Formula & System & Functional & Remark & Transition-state destabilization relative to the clean surface, both energies referenced to the gas (positive = less stable) [eV] \\
\hline
the reaction BH3* + Cl* → BH2* + HCl* on Mo(321) precovered with 7.2 Cl per nm² & 1.11 nm² cell & RPBE//rev-vdW-DF2 & the layer rearranges into a higher form than its reference, and a lower one may exist; it binds differently on the clean surface & 1.05 \\
the reaction Mo((CH3)3CN)2(N(CH3)2)2* → Mo(CH3C(CH2)(CH3)N)((CH3)3CN)(N(CH3)2)2* + H* on Si-terminated tetragonal MoSi2(112) precovered with 3.6 I per nm² & 1.65 nm² cell & optB88-vdW//rev-vdW-DF2 & the same calculation in rev-vdW-DF2 missed its lab check on clean surfaces' barriers; the barrier may be too high, as the path starts above the reactants' lowest state; it binds differently on the clean surface & 0.49 \\